DFT results

Q: What does HSE give for the (010) surface plane of SrSnS2 (Pmn21) (11.8 Å film) (remark: doubtful: it includes the strain energy of another functional's geometry)?
A: The surface formation energy is 0.33 J m⁻².

Task: estimate the SevenNet-l3i5 (machine-learned potential) result for the (11-20) surface of BaPdInGa (R3m) (4.5 Å film).
Answer: surface formation energy 0.50 J m⁻²

Q: What does GGA-PBEsol give for the (100) surface plane of ordered CdSe0.5Te0.5 (P4/nmm) (4.2 Å film)?
A: The surface formation energy is 0.34 J m⁻².

Task: estimate the optPBE-vdW result for the (11-20) surface plane of RuTlF6 (R-3m) (11.5 Å film) (remark: doubtful: it includes the strain energy of another functional's geometry).
Answer: surface formation energy 0.20 J m⁻²

Q: What does WC give for the (101) surface of Ba4AsP (P4/mmm) (17.6 Å film) (remark: doubtful: it includes the strain energy of another functional's geometry)?
A: The surface formation energy is 0.38 J m⁻².

Q: What does PET-MAD-S 1.6 (machine-learned potential) give for the (100) surface plane of NbRh (Pmma) (20.4 Å film)?
A: The surface formation energy is 2.23 J m⁻².

Task: estimate the r²SCAN result for the (010) surface plane of SrAg2Te2 (C2/c) (8.8 Å film).
Answer: surface formation energy 0.50 J m⁻²

Q: What does mBEEF give for the (110) surface plane of ordered W0.5Mo0.5Al (P4mm) (9.1 Å film) (remark: doubtful: it includes the strain energy of another functional's geometry)?
A: The surface formation energy is 1.99 J m⁻².

Q: What does r2SCAN+SOC give for the (110) surface plane of Pd5Sn (Cmme) (9.1 Å film) (remark: doubtful: it includes the strain energy of another functional's geometry)?
A: The surface formation energy is 1.34 J m⁻².

Q: What does GGA-PBEsol give for the (010) surface of FeTa2O6 (C2/m) (3.8 Å film)?
A: The surface formation energy is 0.74 J m⁻².

Q: What does BEEF-vdW give for the (11-20) surface plane of BaGa5 (P6/mmm) (9.1 Å film) (remark: doubtful: it includes the strain energy of another functional's geometry)?
A: The surface formation energy is 0.51 J m⁻².

Task: estimate the BEEF-vdW result for the (100) surface plane of Pb2Sn2SeTe3 (C2/m) (21.8 Å film) (remark: doubtful: it includes the strain energy of another functional's geometry).
Answer: surface formation energy 0.35 J m⁻²

Q: What does HSE03 give for the (110) surface plane of Cs2GeBr6 (Fm-3m) (7.5 Å film) (remark: doubtful: it includes the strain energy of another functional's geometry)?
A: The surface formation energy is 0.08 J m⁻².

Q: What does SevenNet-0 (machine-learned potential) give for the (110) surface of Zr3In2Al (P4/mmm) (8.7 Å film)?
A: The surface formation energy is 1.39 J m⁻².

Task: estimate the r²SCAN result for the (100) surface plane of RhCo8 (I4/mmm) (7.5 Å film).
Answer: surface formation energy 2.55 J m⁻²

Q: What does HISS give for the (100) surface plane of Ir4Co5 (I4/mmm) (7.7 Å film) (remark: doubtful: it includes the strain energy of another functional's geometry)?
A: The surface formation energy is 2.25 J m⁻².